Computed values

- clean TiN(100) surface, inhibitor layer of methanethiol (bound by MeSH → CH3S* + ½ H2), 1.78 nm² periodic slab model: r²SCAN+rVV10 (remark: this method missed its lab check on layers' densities and losses; its electronic state is in doubt) differential adsorption reaction energy per molecule, 0 → 0.6 molecules/nm² (negative = exothermic) -1.33 eV, differential adsorption reaction energy per molecule, 0.6 → 1.1 molecules/nm² (negative = exothermic) -1.33 eV, differential adsorption reaction energy per molecule, 1.1 → 2.2 molecules/nm² (negative = exothermic) -1.28 eV, differential adsorption reaction energy per molecule, 2.2 → 2.8 molecules/nm² (negative = exothermic) -1.31 eV, differential adsorption reaction energy per molecule, 2.8 → 3.4 molecules/nm² (negative = exothermic) -1.32 eV, differential adsorption reaction energy per molecule, 3.4 → 3.9 molecules/nm² (negative = exothermic) -1.27 eV
- SiO2 on the polar faces of GaN, O atom (bonded to 1 H at 0.98 Å, 1 Si at 1.68 Å and 1 Ga at 1.92 Å; bonded to the added H; 2.9 Å into the amorphous SiO2 from the interface at the N face (000-1) of GaN) at interstitial H (charge +1; 3.6 Å into the amorphous SiO2 from the interface at the N face (000-1) of GaN) in a stack: HSE06 ΔSCF (remark: atoms' shifts narrowly missed their lab check; one small model of the interface) O 1s core-level shift (CLS) referenced to the same atom in the defect-free cell 3.55 eV
- adsorbate-free Rh(111), C atom (in C6H18HfN3; bonded to 3 H and N; C-N 1.45 Å) of the adsorbed product of the step Hf(NMe2)4 → Hf(NMe2)3* + NMe2*, adsorbed at a surface density of 1.01 × 10¹⁴ per cm²: PBEsol ΔSCF on r²SCAN+rVV10 geometries (remark: not checked against measurements; the product may have lower forms; the hole is probably overscreened in this small cell) ΔBE(C 1s) vs. C bonded to 3 H and N in Hf(NMe2)4(g) after adding Φ of the adsorbate-free surface -0.15 eV
- bare Ru(0001), reaction Ru(cymene)(chd) → C16H21Ru* + H* (by C-H scission; Ru(cymene)(chd) = (1,3-cyclohexadiene)(p-cymene)ruthenium) at a full inhibitor layer of acetylacetone (enol) (bound by Hacac → C5H7O2* + ½ H2; 2.5 per nm²), less one molecule per cell,, 1.57 nm² cell: optB88-vdW//r²SCAN+rVV10 (remark: not checked against measurements; the top may be a constrained point on the way into the layer) ΔE‡ relative to the separated reactants 0.00 eV, barrier height measured from the adsorbed state 1.19 eV, change in transition-state energy due to the inhibitor (inhibited − uninhibited, most favorable site on each) 1.74 eV
- gas-phase dissociative electron attachment e⁻ + GaMe(OH)2 → GaMe(OH) + OH⁻: ωB97M-V//ωB97X-D3(BJ) (remark: not checked against measurements) thermochemical threshold at 0 K 2.74 eV
- Ca2Pt2Cd [Immm], r2SCAN structure, axes a < b < c: LAK + Boltzmann transport with a constant relaxation time (remark: the same calculation in r2SCAN missed its lab check on Hall coefficients for a constant mean free path) initial slope dρ_H/dB of the ordinary Hall resistivity for B ∥ a at 295 K (negative if electron-like) -0.788 ×10⁻¹⁰ m³/C, low-field Hall coefficient R0 for H ∥ b at T = 295 K -1.49 ×10⁻¹⁰ m³/C, normal Hall coefficient at 295 K in a weak magnetic field parallel to c (negative for n-type conduction) -0.897 ×10⁻¹⁰ m³/C, direction-averaged initial slope dρ_H/dB of the ordinary Hall resistivity at 295 K (negative if electron-like) -1.06 ×10⁻¹⁰ m³/C
- CN on the Si-terminated (10-12) surface of TaSi2: r²SCAN+rVV10//rev-vdW-DF2 (remark: the same calculation in rev-vdW-DF2 missed its lab check; the surface itself rearranges) ΔEf (vs. CH4(g), NH3(g), H2(g)) 2.18 eV
- gas-phase dissociative ionization e⁻ + GaMe(SMe) → Ga(SMe)⁺ + CH3 + 2 e⁻: r²SCAN-D4//ωB97X-D3(BJ) (remark: not checked against measurements) thermochemical threshold at 0 K 9.48 eV
- β-Si3N4 [P63/m], Cr on Si's site, charge -2, spin 2, about Cs symmetry: r²SCAN on HSE06 geometries spin population summed over all Cr atoms 3.42 electrons, spin population summed over all N atoms 0.37 electrons, spin population summed over all Si atoms 0.21 electrons
- monoclinic (P21/c) HfO2, clamped to the polar phase's (111) plane at -2% biaxial strain, in its own lowest orientation: r²SCAN+rVV10 (remark: the monoclinic phase is strongly distorted) mean Born charge of hafnium 5.17 e, mean Born charge of oxygen -2.58 e
- decomposition of adsorbed CCHCHCCCHC to adsorbed CHCHCCCHC and adsorbed atomic carbon on the Ir(211) surface: optB88-vdW//rev-vdW-DF2 (remark: the same calculation in rev-vdW-DF2 missed its lab check) activation energy from the adsorbed reactant 1.21 eV
- wurtzite Al0.83Sc0.17N alloyed with Gd at 12.5% of the cation sites, zero pressure, one Al34Sc8Gd6N48 SQS: DFT-LDA (remark: not checked against measurements) lattice parameter a 3.262 Å, c-axis lattice constant 5.010 Å
- In(NMe2)3 adsorbed on hydroxylated wurtzite ZnO(0001), with 5.6 bridging OH per nm², coverage 0.92 per nm², intact: HSE06-D3//r²SCAN+rVV10 (remark: not checked against measurements; the slab has an unscreened polarization field; counts from the monomer, though the vapour can be largely dimers; a bond of the surface opens) energy of adsorption, negative when adsorption is favorable -3.88 eV
- aq. reaction producing CH3COOH + Si(OH)(SiH3)3 from CH3C(O)OOH + SiH(SiH3)3, in pure water, 1 M undissociated molecules, continuum solvation only: DLPNO-CCSD(T)/CBS//B3LYP-D4 plus ωB97M-V/SMD solvation (remark: checked against only a few measurements) change in Gibbs energy on reaction at 25 °C -402.4 kJ/mol
- amorphous SiO2 with 4.1 OH groups/nm², C atom (in C12H14Hf; bonded to 3 H and C; one of 2 alike) of the adsorbed product of the step O-H* + O-Hf(MeCp)2(OMe)* → (O)2Hf(MeCp)2* + MeOH (earlier: Hf(MeCp)2Me(OMe) binds at O-H and loses Me as CH4), adsorbed at a surface density of 0.69 × 10¹⁴ per cm²: r²SCAN on r²SCAN+rVV10 geometries (remark: one small patch, and a learned potential made the glass; the surface is metastable, as it has a lower form; the product may have lower forms) Bader effective charge of carbon in the ground state 0.13 e, Bader charge on C in the core-hole state, including the charge of the hole -1.11 e, gain in QTAIM electron population of the adsorbate due to the core hole (exaggerates the charge transfer) 0.08
- amorphous InGaZnO4 with 6.9 OH groups/nm², O atom (bonded to H and C, and to Ga of the surface; donating an H bond to O) of intact adsorbed MeOH, adsorbed at a surface density of 0.86 × 10¹⁴ per cm²: HSE06 ΔSCF on r²SCAN+rVV10 geometries (remark: not checked against measurements; one small patch, and a learned potential made the glass; the surface is metastable, as it has a lower form; at best metastable, as a reacted form is lower) O 1s core-level shift (CLS) with respect to O bonded to H and C in gas-phase MeOH -0.84 eV
- polar orthorhombic (Pca21) ZrO2 with Nb on 3.12% of the cation sites and N on 1.56% of the anion sites, stress-free, one quasi-random Zr31NbO63N cell, lowest unconstrained path found for polarization reversal in 32 formula units: r²SCAN+rVV10 (remark: not checked against measurements; its saddle is one of uniform reversal) polarisation switching barrier 38.8 meV per formula unit
- interstitial Li inside the layer in free-standing monolayer 2H-WSe2: HSE (remark: the same atoms are lower as another defect; such values missed their lab check) acceptor level (0/−) above Ev 1.57 eV, acceptor level (0/−) below Ec 0.51 eV, (0/-1) transition level referenced to vacuum -3.91 eV, double acceptor level (−/2−) above Ev 2.37 eV, double acceptor level (−/2−) below Ec -0.29 eV, (-1/-2) transition level referenced to vacuum -3.11 eV
- layered hexagonal (held flat) AlN with La on 8.33% of the cation sites, clamped to the wurtzite phase's (0001) plane at 0% biaxial strain, one quasi-random Al44La4N48 cell: r²SCAN (remark: not checked against measurements) lattice parameter a 3.184 Å, c-axis lattice constant 4.810 Å
- cobalt impurity at the CSL Σ9 (114)[1-10] symmetric tilt boundary in fcc copper, lowest-energy site, one solute atom per 1.08 nm²: r²SCAN smallest Co-Cu spacing around the Co solute 2.53 Å, net Bader charge of the Co solute 0.24 e, Hirshfeld magnetic moment of the cobalt solute 1.90 μ_B, Voronoi atomic volume of segregated Co 12.6 Å³
- the aqueous cleavage of the Si-N bond of Si(OSiH3)3-NHSiH3 (a cluster model of silicon oxynitride) by water, 3 further explicit waters, in pure water, associative path: PBE0-D3(BJ)/SMD//B3LYP-D4 (remark: this method missed its lab check; the change with temperature is unreliable; ωB97M-V's Si-N barriers are far below those from measured etch rates) log₁₀(k_TST/s⁻¹) per bond (pure H₂O, 80 °C) -0.3, log₁₀(k_TST/s⁻¹) per bond (pure H₂O, 160 °C) 0.3
- cubic BAs [F-43m], C on As's site, in the growth that favours it most, with chemical potentials relative to the elements of 0 eV for C and 0 eV for As: r²SCAN with HSE06 band edges + a hydrogenic model with r²SCAN's band mass (remark: not checked against measurements) defect formation energy at the valence band maximum (q = 0) 2.41 eV
- aqueous conversion of [Sb(HPO4)(OH)2(H2O)]⁻ (seesaw, singlet, ligand bound by 1 phosphoryl O, protonated at phosphoryl O) to [Sb(H2PO4)(OH)3]⁻ (seesaw, singlet, ligand bound by 1 phosphoryl O, protonated at phosphoryl O ×2), balanced by liquid water; ligand, in any protonation state: phosphate: LC-ωPBE-D3(BJ)/SMD//B3LYP-D4 with no outer waters (remark: not checked against measurements) ΔG° at 25 °C -2.4 kJ/mol
- in-layer Ti interstitial defect in free-standing ML 2H-MoTe2: rev-vdW-DF2 (remark: such values missed their lab check) donor level (+/0) above Ev -0.11 eV, donor level (+/0) below Ec 1.22 eV, (+1/0) transition level referenced to vacuum -5.19 eV, acceptor level (0/−) above Ev 1.23 eV, acceptor level (0/−) below Ec -0.12 eV, (0/-1) transition level referenced to vacuum -3.85 eV